Computed values

When LaIr6Si4 (P-6m2) is calculated with r2SCAN meta-GGA, the zz component of the La electric-field-gradient tensor in its principal axis system is -8.99 ×10²¹ V/m², the EFG asymmetry parameter η at the La site is 0.00, the abs(C_Q) for La is 44.8 MHz and the max. NQR freq. (La) is 9.60 MHz.

When CaPdAl (No. 74) is calculated with r2SCAN meta-GGA, the zz component of the Ca electric-field-gradient tensor in its principal axis system is 0.54 ×10²¹ V/m², the EFG asymmetry parameter η at the Ca site is 0.18, the abs(C_Q) for Ca is 0.529 MHz, the max. NQR freq. (Ca) is 0.113 MHz, the zz component of the Pd electric-field-gradient tensor in its principal axis system is -5.76 ×10²¹ V/m² and the EFG asymmetry parameter η at the Pd site is 0.89.

We ran r2SCAN+rVV10 on K4AgU3S8 (No. 166) and found that its zz component of the Ag electric-field-gradient tensor in its principal axis system is 2.64 ×10²¹ V/m² and its EFG asymmetry parameter η at the Ag site is 0.00.

We ran r2SCAN meta-GGA on BaPt4Sn4 (P42/n) and found that its zz component of the Ba electric-field-gradient tensor in its principal axis system is 14.3 ×10²¹ V/m², its EFG asymmetry parameter η at the Ba site is 0.00, its abs(C_Q) for Ba is 81.5 MHz, its max. NQR freq. (Ba) is 40.7 MHz, its zz component of the Sn electric-field-gradient tensor in its principal axis system is 7.86 ×10²¹ V/m² and its EFG asymmetry parameter η at the Sn site is 0.95.